Simulation summary

With PBEsol on HSE06 geometries, we obtain for a hafnium–vacancy defect pair (Hf_{La}–V_{La}) in A-type lanthanum oxide (charge -1, spin 1/2, about C1 symmetry, nucleus: La with 7 O at 2.32 to 2.89 Å, 2.65 Å from the atom with the most spin) (remark: this charge is never the stable one; not fully relaxed; the isotropic part lacks core polarization) a ¹³⁹La isotropic hyperfine coupling constant of -10.2 MHz and a ¹³⁹La dipolar hyperfine term A_dip (A∥ = A_iso + 2A_dip) of 1.44 MHz.